First-principles data

- decomposition of surface-bound COH to surface OH and a C adatom on Si-terminated tetragonal WSi2(112): harmonic transition-state theory on rev-vdW-DF2 (remark: this method missed its lab check on barriers; the surface itself rearranges) log10 kf(200 °C) in s⁻¹ 2.8, log10 kf(300 °C) in s⁻¹ 4.5, log10 kf(400 °C) in s⁻¹ 5.7, log10 of the reverse rate constant in s⁻¹ at 300 °C, per site at unit coverages -5.7
- aqueous cleavage of the Sb-O bond of Sb(OH)2-OSb(OH)2 (a cluster model of the native oxide of a III-V compound of Sb) by HCl, explicit solvation by 3 extra waters, 1 molar etchant in preassociated form, associative channel: r2SCAN-D4/SMD//B3LYP-D4 (remark: this method missed its lab check; the change with temperature is unreliable) log10 of the per-bond transition state theory rate in s⁻¹ at 80 °C with 1 M preformed etchant complex 10.2